Crystal & Theory & Remark & Electronic energy of reaction [eV] & Free energy change of the reaction at 200 °C, 1 bar of each gas [eV] & Free energy change of the reaction at 300 °C, 1 bar of each gas [eV] & Free energy change of the reaction at 400 °C, 1 bar of each gas [eV] \\
\hline
reaction 11/4 IrSi(s) + Ir(CH2CHCH2)(CO)3(g) → 5/4 Ir3Si(s) + 3/2 SiO2(s) + 19/4 C(s) + 5/4 CH4(g) & rev-vdW-DF2 & this method missed its lab check, putting depositions too far uphill & -8.96 & -8.15 & -7.99 & -7.82 \\
reaction Ti(N(CH3)2)2Cl2(g) + 11/6 [AlCl3]2(g) + 9/2 H2(g) → Al3Ti(s) + 2/3 AlCl3(g) + 2 CH3NCH2(g) + 11 HCl(g) & optB88-vdW//rev-vdW-DF2 & this method missed its lab check, putting depositions too far uphill & 16.97 & 12.23 & 11.33 & 10.44 \\